DFT results

NiCu4 (No. 12) | EAM (force field) (remark: without LO-TO splitting) | maximum zone-center phonon frequency (no LO-TO splitting) 252 cm^-1
Hf2ZrS6 (C2/m) | PET-OMat-S+D3(BJ) (machine-learned potential) (remark: without LO-TO splitting) | maximum zone-center phonon frequency (no LO-TO splitting) 339 cm^-1
TaNiSi (No. 216) | PET-OMat-S (machine-learned potential) (remark: without LO-TO splitting) | maximum zone-center phonon frequency (no LO-TO splitting) 303 cm^-1
AuCuSn2 (No. 164) | DFT (PBEsol) (remark: without LO-TO splitting) | maximum zone-center phonon frequency (no LO-TO splitting) 213 cm^-1
CrTiHfN3 (No. 107) | MACE-MPA-0 (machine-learned potential) (remark: without LO-TO splitting) | maximum zone-center phonon frequency (no LO-TO splitting) 523 cm^-1
ordered InTe0.5S0.5 (No. 31) | DFT (PBEsol) (remark: without LO-TO splitting) | maximum zone-center phonon frequency (no LO-TO splitting) 291 cm^-1
WGeSi (No. 129) | DFT (PBEsol) (remark: without LO-TO splitting) | maximum zone-center phonon frequency (no LO-TO splitting) 406 cm^-1
NbSi2C3 (P3m1) | DFT (PBEsol) (remark: without LO-TO splitting) | maximum zone-center phonon frequency (no LO-TO splitting) 780 cm^-1
RuNiSi2 (Pmn21) | DFT (PBE) (remark: without LO-TO splitting) | maximum zone-center phonon frequency (no LO-TO splitting) 496 cm^-1
BaPbS2 (No. 166) | DFT (PBEsol) (remark: without LO-TO splitting) | maximum zone-center phonon frequency (no LO-TO splitting) 232 cm^-1
ordered Mg0.2Zn0.8S0.2Se0.8 (No. 160) | PET-OMat-S+D3(BJ) (machine-learned potential) (remark: without LO-TO splitting) | maximum zone-center phonon frequency (no LO-TO splitting) 341 cm^-1
Li2HCl (No. 166) | r2SCAN meta-GGA (remark: without LO-TO splitting) | maximum zone-center phonon frequency (no LO-TO splitting) 766 cm^-1
Na2LiSbO4 (No. 187) | DFT (PBEsol) (remark: without LO-TO splitting) | maximum zone-center phonon frequency (no LO-TO splitting) 781 cm^-1
Ga2AlPAs2 (No. 119) | PET-OMat-S (machine-learned potential) (remark: without LO-TO splitting) | maximum zone-center phonon frequency (no LO-TO splitting) 377 cm^-1
PtPdSi2 (No. 11) | PET-OMAD-S (machine-learned potential) (remark: without LO-TO splitting) | maximum zone-center phonon frequency (no LO-TO splitting) 392 cm^-1
ordered Ta0.5Nb0.5 (No. 67) | DFT (PBE) (remark: without LO-TO splitting) | maximum zone-center phonon frequency (no LO-TO splitting) 163 cm^-1
RuIrCo (No. 156) | MACE-MPA-0 (machine-learned potential) (remark: without LO-TO splitting) | maximum zone-center phonon frequency (no LO-TO splitting) 217 cm^-1
TiRuNiAl (No. 99) | DFT (PBEsol) (remark: without LO-TO splitting) | maximum zone-center phonon frequency (no LO-TO splitting) 411 cm^-1
PbSiCS (No. 160) | PBE+D3(BJ) (remark: without LO-TO splitting) | maximum zone-center phonon frequency (no LO-TO splitting) 970 cm^-1
Na2CoSnO4 (No. 12) | CHGNet 0.3.0 (machine-learned potential) (remark: without LO-TO splitting) | maximum zone-center phonon frequency (no LO-TO splitting) 503 cm^-1
CoAgCu (No. 107) | MACE-MPA-0 (machine-learned potential) (remark: without LO-TO splitting) | maximum zone-center phonon frequency (no LO-TO splitting) 198 cm^-1
NbMo2 (No. 69) | PET-MAD-S 1.6 (machine-learned potential) (remark: without LO-TO splitting) | maximum zone-center phonon frequency (no LO-TO splitting) 209 cm^-1
PbCdI4 (No. 10) | MACE-MPA-0+D3(BJ) (machine-learned potential) (remark: without LO-TO splitting) | maximum zone-center phonon frequency (no LO-TO splitting) 120 cm^-1
ordered Cd0.2Zn0.8S (No. 160) | DFT (PBEsol) (remark: without LO-TO splitting) | maximum zone-center phonon frequency (no LO-TO splitting) 343 cm^-1
Ag4WO4 (No. 139) | DFT-LDA (remark: without LO-TO splitting) | maximum zone-center phonon frequency (no LO-TO splitting) 782 cm^-1
CoPt2Ni3 (No. 12) | EAM (force field) (remark: without LO-TO splitting) | maximum zone-center phonon frequency (no LO-TO splitting) 277 cm^-1
CoAg2Cu (No. 12) | DFT (PBEsol) (remark: without LO-TO splitting) | maximum zone-center phonon frequency (no LO-TO splitting) 236 cm^-1
Fe3Ni2 (No. 12) | EAM (force field) (remark: without LO-TO splitting) | maximum zone-center phonon frequency (no LO-TO splitting) 300 cm^-1
TaNb5P6 (No. 44) | PET-MAD-S 1.6 (machine-learned potential) (remark: without LO-TO splitting) | maximum zone-center phonon frequency (no LO-TO splitting) 383 cm^-1
ordered In0.4Al0.6As0.8Sb0.2 (No. 160) | DFT (PBEsol) (remark: without LO-TO splitting) | maximum zone-center phonon frequency (no LO-TO splitting) 365 cm^-1
Ru5Ni (Pmn21) | DFT (PBE) (remark: without LO-TO splitting) | maximum zone-center phonon frequency (no LO-TO splitting) 264 cm^-1
AgCu6 (No. 12) | PET-OMAD-S (machine-learned potential) (remark: without LO-TO splitting) | maximum zone-center phonon frequency (no LO-TO splitting) 231 cm^-1